Calculated properties

According to hybrid DFT (HSE06), TiNa2Se3 (#44) (fixed Ag2TiSe3 cell) has a calculated smallest direct gap of 2.792 eV.
At the rev-vdW-DF2 level, GaBNAs (P-6m2) (-1% biaxial strain in the (0001) plane) (remark: without LO-TO splitting) shows a highest zone-center phonon of 942 cm⁻¹.
At the DFT (LDA) level, Al2CaC2 (#164) shows an electron effective mass of 0.38 electron masses.
At the DFT (PBEsol) level, Ca3NSb (#194) (remark: doubtful) shows a static dielectric constant of 26.